{"compound": "α-quartz germanium dioxide", "system": "complex of a substitutional F impurity at the O site and a substitutional F impurity at the O site, lowest-energy configuration for each charge state", "method": "r2SCAN", "remark": "the pair may not be bound; not checked against measurements", "relaxation volume (charge +2, Fermi level at the valence band top) [Å³]": -3.1, "relaxation volume (charge +2, Fermi level at the conduction band bottom) [Å³]": 10.2, "slope of the formation energy with tensile biaxial strain in the (001) plane (charge +2, Fermi level at the valence band top) [meV/%]": 32, "slope of the formation energy with tensile strain under uniaxial stress along [100] (charge +2, Fermi level at the valence band top, minimum over orientations) [meV/%]": -12, "slope of the formation energy with tensile strain under uniaxial stress along [100] (charge +2, Fermi level at the valence band top, maximum over orientations) [meV/%]": 27}
{"compound": "cubic Y2O3", "space_group": "Ia-3", "system": "Ge on Y's site next to interstitial O, charge 0, spin 1/2, on the Y site with 6 O at a mean 2.28 Å, about C1 symmetry, nucleus: Y with 7 O at 2.17 to 3.03 Å, 2.17 Å from the atom with the most spin", "method": "HSE06", "remark": "this charge is never the stable one; the isotropic part lacks core polarization", "principal ⁸⁹Y hyperfine value (smallest in size) [MHz]": 3.73, "principal ⁸⁹Y hyperfine value (middle in size) [MHz]": 4.50, "principal ⁸⁹Y hyperfine value (largest in size) [MHz]": 4.95}
{"compound": "IrO2", "space_group": "P42/mnm", "system": "Co migration by the interstitial mechanism", "method": "RPBE on r2SCAN geometries", "remark": "not checked against measurements", "migration barrier (along [001]) [eV]": 0.31, "migration barrier (in all three dimensions) [eV]": 2.18, "solution energy at the highest saddle (against bulk Co) [eV]": 2.92}
{"compound": "a free-standing (011) film of 8 cation layers cut from polar orthorhombic (Pca21) Hf0.5Zr0.5O2", "system": "polar axis c, Hf and Zr in alternate planes, at -1.5% biaxial strain, bare", "method": "r2SCAN+rVV10", "remark": "not checked against measurements; it may have no barrier to the lower form; only metastable", "spacing between cation layers 1 and 2 (counted from the polarization's positive face) [Å]": 1.384, "spacing between cation layers 2 and 3 (counted from the polarization's positive face) [Å]": 2.032, "spacing between cation layers 3 and 4 (counted from the polarization's positive face) [Å]": 1.743, "spacing between cation layers 4 and 5 (counted from the polarization's positive face) [Å]": 2.064, "spacing between cation layers 5 and 6 (counted from the polarization's positive face) [Å]": 1.514, "spacing between cation layers 6 and 7 (counted from the polarization's positive face) [Å]": 2.065}
{"compound": "perovskite SrTiO3 with 4 Ba for Sr in 8 formula units", "system": "one quasi-random cell, (110) film clamped to the lattice of SrRuO3, space group Ama2, pseudocubic axes a ≤ b", "method": "LDA", "remark": "not checked against measurements; functionals give different space groups; for one orientation of the dopants", "lattice constant a [Å]": 3.896, "lattice constant b [Å]": 3.896, "lattice constant c [Å]": 3.864, "volume per formula unit [Å³]": 58.64, "mean bond angle at the anions that join octahedra [degrees]": 176.2, "largest deviation of a cell angle from 90° [degrees]": 0.9}
{"compound": "tantalum nitride", "space_group": "P-6m2", "system": "(10-10) cleavage through a layer of substitutional F on N sites, WC prototype, F coverage 2.95 nm⁻², i.e. 1 F per 4 primitive in-plane cells, charge-neutral supercell, cut through an interplanar gap of 1.70 Å, one face N-terminated and the other Ta-terminated", "method": "r2SCAN", "remark": "r2SCAN probably overstates the clean faces' magnetism", "traction (at a rigid opening of 0.25 Å) [GPa]": 35.7, "traction (at a rigid opening of 0.45 Å) [GPa]": 45.1, "traction (at a rigid opening of 0.54 Å) [GPa]": 45.8, "traction (at a rigid opening of 0.65 Å) [GPa]": 44.5, "traction (at a rigid opening of 0.9 Å) [GPa]": 30.7, "traction (at a rigid opening of 1.4 Å) [GPa]": 5.41}
{"compound": "indium phosphide", "system": "complex of a substitutional Si impurity at the In site and a substitutional O impurity at the P site, charge +2, Cs symmetry, local vibrational mode: the highest of 7 found about its light atoms, mainly a stretch of Si-O", "method": "RPBE at r2SCAN's lattice", "remark": "the defect has a further local mode, which wasn't calculated", "harmonic wavenumber (64-site cell, one k-point) [cm-1]": 815}
{"compound": "gas-phase ligand substitution of MoI4 with SiH3N(CH3)2, giving Mo(N(CH3)2)I3 and releasing SiH3I", "method": "ωB97M-V//ωB97X-D3(BJ)", "remark": "not checked against measurements", "activation enthalpy at 298 K (from separated reactants, triplet path) [kJ/mol]": 17.6}
{"compound": "cyclo[C(O)CH2CH2CHCHCH2CH2CH] adsorbed on Pt(111)", "method": "rev-vdW-DF2", "net Bader charge on the adsorbate [e]": -0.01, "work function change on adsorption (one adsorbate per 1.29 nm²) [eV]": -1.36, "highest harmonic wavenumber of the adsorbate [cm-1]": 3038}
{"compound": "A-type lanthanum oxide", "system": "complex of a substitutional Y impurity at the La site and a substitutional Y impurity at the La site, lowest-energy configuration for each charge state", "method": "r2SCAN", "remark": "the supercell may bias an open shell's anisotropy; not checked against measurements", "lowest principal value of the elastic dipole (positive if it expands the crystal) (charge +1, Fermi level at the valence band top) [eV]": -13.1, "middle principal value of the elastic dipole (positive if it expands the crystal) (charge +1, Fermi level at the valence band top) [eV]": -9.2, "highest principal value of the elastic dipole (positive if it expands the crystal) (charge +1, Fermi level at the valence band top) [eV]": -6.0}
{"compound": "2×1-reconstructed (100) face of silicon with one hydrogen atom chemisorbed on every dimer atom", "system": "band of the rock of CH3 bonded to N (mixed with the antisymmetric deformation of CH3 bonded to N; the highest in wavenumber of 3 such; one mode per cell) at the reacting site after the step Si-H* + Mo(NtBu)2(NMe2)2 → Si-Mo(NtBu)2(NMe2)* + HNMe2, A_cell = 1.2 nm²", "method": "PBEsol", "remark": "the product may have lower forms", "harmonic wavenumber [cm-1]": 1224}
{"compound": "N2H4 adsorbed on Ge(100)-(2×1), with one Cl on each dimer atom", "system": "coverage 0.78 per nm², intact", "method": "ωB97M-V//r2SCAN+rVV10", "remark": "not checked against measurements", "adsorption energy (negative if bound) [eV]": -0.59}
{"compound": "4H-silicon carbide", "system": "complex of a substitutional vanadium impurity at the Si site and C on the Si site, 4H polytype, charge +1, on the Si site with 4 C at 1.88 to 1.89 Å and the Si site with 4 C at 1.89 to 1.90 Å, atom: V with 4 C at 1.91 to 1.97 Å, part of the defect", "method": "HSE06 ΔSCF on r2SCAN geometries", "remark": "such values missed their lab check, which had only other elements", "core-level V 2p binding-energy shift (relative to vanadium (V, which isn't a vacancy) on Si's site at charge +1) [eV]": -0.08}
{"compound": "amorphous gallium zinc oxide with an atomic Ga:Zn ratio of 1:1", "system": "O atom (bonded to 2 Ga and 2 Zn; 3.29 Å from the defect) at an O vacancy (charge 0; the missing O was bonded to 2 Ga and 1 Zn; nearest metals Ga at 1.4 Å, Zn at 1.8 Å, Ga at 2.0 Å, Zn at 3.1 Å and Zn at 3.2 Å)", "method": "HSE06 on r2SCAN geometries", "remark": "such values missed their lab check; a learned potential made the glass", "quadrupole coupling C_Q of ¹⁷O [MHz]": 2.66}
{"compound": "β-Ga2O3", "space_group": "C2/m", "system": "Ca on Ga's site next to interstitial Ga, charge +1, spin 1/2, on the Ga site with 6 O at a mean 2.00 Å, about C1 symmetry, nucleus: O with 3 Ga at 1.82 to 1.84 Å, 1.82 Å from the atom with the most spin", "method": "r2SCAN on HSE06 geometries", "remark": "this charge is never the stable one", "quadrupole coupling eQVzz/h of ¹⁷O [MHz]": 6.05, "net spin on the atom (in its Voronoi cell) [electrons]": 0.054}
{"compound": "CHCHCCHCH adsorbed on Al/Cu-terminated η2-CuAl(001) (axes b < c < a)", "method": "rev-vdW-DF2", "remark": "this method missed its lab check", "formation energy (against CH4(g) and H2(g)) [eV]": 5.68}